Calculations on the Co-Pt-In compound Co4Pt5In (space group #123) with DFT-r2SCAN yield a volume of 14.2 Å³ per atom.
With DFT-HSE06, we obtain for C10H8I2N2Pt (space group #15) a calculated band gap of 2.48 eV.
Calculations on O3-sodium cobalt oxide (space group #166) (+1% uniaxial strain along [1-100], other dimensions held) with DFT-PBEsol yield a lowest optical phonon at the zone centre (negative if imaginary) of 191.8 cm⁻¹.
Calculations on Sc6TeO12 (space group #148) (at 12 GPa) with DFT-HSE06 (remark: doubtful: two programs disagree under PBEsol) yield an extinction coefficient at 193 nm of 0.072.
With DD-PBE0, we obtain for C10H6O6 (space group #15) (at 3 GPa) a calculated smallest direct gap of 4.079 eV.
With DSH, we obtain for InPF6 (space group #148) a calculated band gap of 7.97 eV.
With DFT-r2SCAN, we obtain for niobium hafnium oxide (Nb3HfO8) (space group #47) (-1% uniaxial strain along [100]) a longest distance from Hf to its first shell of neighbours of 2.066 Å and a mean transverse strain of 0.332 %.
Calculations on Ca2Cd4Zn3Ga (space group P-4m2) with DFT (LDA) (remark: doubtful: it includes the strain energy of another functional's geometry) yield an energy of formation of -0.18 eV per atom.